Calculated properties

VTeSe in P-1; r2SCAN+rVV10; electrons per atom (filled shells, V 3d) 3.8; band centre from the Fermi level (filled shells, V 3d) -2.07 eV; electrons per atom (filled shells, Te 5s) 1.9; band centre from the Fermi level (filled shells, Te 5s) -11.24 eV; electrons per atom (filled shells, Te 5p) 4.2; band centre from the Fermi level (filled shells, Te 5p) -2.81 eV
AgCu2La6 in Immm; r2SCAN meta-GGA; electrons per atom (filled shells, Ag 4d) 9.7; band centre from the Fermi level (filled shells, Ag 4d) -5.06 eV
Mn2TlRb2F7 in I4/mmm; r2SCAN+U; electron mass (in the ab plane) 0.52 m_e; electron mass (along c) 7.7 m_e
PtBa6S in R-3; r2SCAN meta-GGA; volume 50.7 Å³ per atom